Simulation summary

According to PBEsol, arsenic-site tellurium in Ga4NPAs2 in No. 38 (site fraction 1/8) has a substitution energy E_sub of 0.22 eV. According to LDA, a (11-20) film of AgInSe2 (about 9 Å thick (on the ordered crystal's own axes)) has a conduction band minimum below the vacuum level of 4.95 eV. According to rVV10, UHg2 in No. 191 (remark: doubtful: it includes the strain energy of another functional's geometry) has a heat of formation of 0.12 eV/atom. Experiment gives it a formation enthalpy of -3.9 kcal/mol. According to PBEsol, titanium-site vanadium in Ti3Nb2Ge3 in No. 193 (site fraction 1/12) has a mean density of states in a window of roughly ±0.4 eV centred on EF of 0.749 states/eV per atom, a degree of spin polarisation around EF of 1.65 % and a maximum local spin moment of 0.507 μ_B. According to r²SCAN+SOC, a neutral vacancy on the tellurium sublattice (site 5 of 6) in MgHg2Zn3Te6 in No. 156 (48-site supercell, all Δμ = 0 relative to the elemental phases) (remark: doubtful: it includes the strain energy of another functional's geometry) has a formation enthalpy of 2.06 eV. According to PBEsol, Y3Ir2Pd in Cmmm has a mean density of states in a window of roughly ±0.4 eV centred on EF of 0.458 states/eV per atom. At the LDA level, a sheet of NbOBr2 in P-1 (1 layer) shows an average electron effective mass of 0.66 m0. According to HSE06, a neutral Hf interstitial in Hf3Zr3NbN8 in R-3m (30-atom cell) has a mean density of states in a window of roughly ±0.4 eV centred on EF of 0.237 states/eV per atom. At the HSE06 level, vanadium-site titanium (next to 3 F and 3 O) in V4O3F5 in No. 44 (site fraction 1/12) (remark: doubtful: the cells may be in different spin or electronic states, so their differences needn't come from the stated change) shows a computed maximum bandgap in the neighbourhood of the Fermi energy of 0.983 eV, a computed occupied-unoccupied gap of 0.983 eV and a maximum local spin moment of 2.322 μ_B. At the r²SCAN+SOC level, the (010) surface of Hf3P in No. 63 (film thickness 10.2 Å) shows an E_vac − EF of 4.03 eV. According to r²SCAN, Ti6Co5Cu in Immm has a mean density of states in a window of roughly ±0.4 eV centred on EF of 0.694 states/eV per atom, a degree of spin polarisation around EF of 43.37 % and a maximum local spin moment of 1.436 μ_B. According to r²SCAN, ScIn2AlN4 in P2/m has a lattice parameter a of 5.481 Å, a unit-cell edge length b of 3.176 Å and a lattice parameter c of 5.486 Å. At the MVS level, Zn12In in No. 139 shows a mean density of states in a window of roughly ±0.4 eV centred on EF of 0.306 states/eV per atom. According to LDA, In3AlAs4 in No. 156 has a computed band gap of 0.00 eV. At the MS-PBEl level, iron-site tantalum (site 2 of 2) in FeSi2 in No. 64 (site fraction 1/16) shows a net spin magnetization integrated over the cell of 0.999 μ_B and a maximum local spin moment of 0.409 μ_B. According to PBEsol, the (001) surface of Ti5VRh6 in No. 71 (film thickness 6.0 Å) has an E_vac − EF of 4.44 eV. According to rVV10, Sn4GeSSe9 in No. 8 has a computed band gap of 0.00 eV. At the r²SCAN+SOC level, the (110) surface of Ti4NbRu5 in No. 123 (film thickness 6.5 Å) (remark: doubtful: it includes the strain energy of another functional's geometry) shows a specific surface energy of 2.68 J/m². According to HSE12s, the (100) surface of Zn4O3S in No. 121 (film thickness 11.9 Å) has a computed minimum direct energy gap of 1.158 eV. At the r²SCAN level, Na2YTlBr6 in No. 146 shows a lattice parameter a of 7.501 Å and a lattice parameter c of 20.57 Å. At the PBEsol level, indium-site tin in InBi in No. 187 (site fraction 1/18) (remark: doubtful) shows a substitution energy E_sub of -0.02 eV. At the SevenNet-0 (machine-learned potential) level, La3CuSiSe7 in No. 173 shows a heat of formation of -1.47 eV/atom. At the rMGGAC level, a (10-10) film of Mg3Y2Au4 (thickness ≈ 8 Å, indices referred to the ordered cell, Ag substituted for the outermost Au) (remark: doubtful) shows a mean density of states in a window of roughly ±0.2 eV centred on EF of 0.520 states/eV per atom. At the MS1 level, TiCuB in Cmcm (remark: doubtful: it includes the strain energy of another functional's geometry) shows a heat of formation of -0.60 eV/atom. According to HSE06, the (11-20) surface of K2PbSnAs2 in P3m1 (4.2 Å film) has a computed minimum direct energy gap of 1.592 eV. At the r²SCAN level, a neutral vacancy on the chromium sublattice (15-fold site) in Cr3CAs in No. 63 (cell size N_atoms = 30) (remark: not the ground state; doubtful: the cells may be in different spin or electronic states, so their differences needn't come from the stated change) shows a mean density of states in a window of roughly ±0.4 eV centred on EF of 0.674 states/eV per atom, a degree of spin polarisation around EF of 5.68 %, a net spin magnetization integrated over the cell of 6.081 μ_B and a maximum local spin moment of 2.127 μ_B. According to r²SCAN, Sc6ON4 in No. 12 has an average volume per atom of 12.4 Å³ per atom. According to PBEsol, a neutral vacancy on the scandium sublattice (site 2 of 2) in Sc2In3AlN6 in No. 25 (48-site supercell, all Δμ = 0 relative to the elemental phases) (remark: doubtful) has a formation enthalpy of 9.07 eV. According to r²SCAN, a neutral silicon antisite on the tin site in Si4Ge3Sn in No. 38 (cell size N_atoms = 32) has an average displacement of first-nearest-neighbor atoms away from the defect site of -0.166 Å and a maximum host-atom displacement of 0.178 Å. At the HSE06 level, the (11-20) surface of Mg6Ir2Ag in No. 164 (film thickness 9.1 Å) shows a mean density of states in a window of roughly ±0.2 eV centred on EF of 0.389 states/eV per atom. According to rev-vdW-DF2, the (001) surface of VMo2 in No. 139 (film thickness 4.6 Å) (remark: doubtful: it includes the strain energy of another functional's geometry) has a specific surface energy of 3.72 J/m². According to r²SCAN, the (11-20) surface of Cs3K2AuAs2 in No. 166 (film thickness 11.9 Å) has a computed band gap of 0.57 eV.